[PBEsol (partly with r2SCAN force constants) + T-matrix and Boltzmann transport] ZnInGaO4 (IGZO) (R3m, rhombohedral), Al on the Ga site (Al_Ga), single-mode relaxation time approximation, ordered lattice, neutral defects, n_def = 1e20 cm⁻³, T = 300 K (remark: the same calculation in r2SCAN missed its lab check; the real, disordered material conducts heat much less well): cutoff phonon mean free path for 50% accumulation of κ_lat = 160 nm